Computed values

1. a-SiO₂ with an OH site density of 4.1 sites/nm², reaction [C11H19O2]* + Hf(NMe2)4 → NMe2* + [C11H19O2]Hf(NMe2)3 (Hf(NMe2)4 = tetrakis(dimethylamido)hafnium) at a full inhibitor layer of 2,2,6,6-tetramethyl-3,5-heptanedione (enol) (bound by Hthd + OH* → C11H19O2* + H2O; 1.4 per nm²), 1.45 nm² supercell: r2SCAN+rVV10 (remark: not checked against measurements; a higher saddle may lie on the way; one patch of a glass that a learned potential made; the reference layer relaxed to a lower form; the slab has a lower form) transition-state energy relative to the separated reactants 2.33 eV, activation barrier from the adsorbed state 3.23 eV
2. Cu₂O(100) with a bridging OH density of 5.6 nm⁻², as a model of the native oxide on Cu, reaction [C2H5O]* + HfCl4 → Cl* + [C2H5O]HfCl3 at a full inhibitor layer of ethanol (bound by EtOH + OH* → C2H5O* + H2O; 5.6 per nm²), less one molecule per cell,, 1.43 nm² supercell: rev-vdW-DF2//r2SCAN+rVV10 (remark: not checked against measurements; from a constrained structure, not a true saddle) transition-state energy relative to the separated reactants 0.16 eV, activation barrier from the adsorbed state 0.81 eV
3. a-HfO₂ with an OH site density of 6.7 sites/nm², reaction [CH3O3S]* + Hf(NMe2)4 → NMe2* + [CH3O3S]Hf(NMe2)3* (Hf(NMe2)4 = tetrakis(dimethylamido)hafnium) at a full inhibitor layer of methanesulfonic acid (bound by MeSO3H + OH* → CH3SO3* + H2O; 4.2 per nm²), 1.19 nm² supercell: HSE06-D3(BJ)//r2SCAN+rVV10 (remark: not checked against measurements; from a constrained structure, not a true saddle; one patch of a glass that a learned potential made; the constraint may raise the top) transition-state energy relative to the separated reactants 1.01 eV, activation barrier from the adsorbed state 1.95 eV
4. clean (111) facet of Cu, reaction Ru(tmm)(CO)3 → Ru(tmm)(CO)2* + CO* (Ru(tmm)(CO)3 = tricarbonyl(trimethylenemethane)ruthenium) at a full inhibitor layer of CF3COOH (bound by CF3COOH → C2O2F3* + ½ H2; 6.1 per nm²), 1.48 nm² supercell: rev-vdW-DF2//r2SCAN+rVV10 (remark: not checked against measurements; a surface atom is drawn up, over an unknown barrier; an unconfirmed saddle) transition-state energy relative to the separated reactants 1.84 eV, activation barrier from the adsorbed state 2.10 eV, transition-state destabilization by the inhibitor (positive if raised), inhibited minus uninhibited surface at their respective best sites 1.90 eV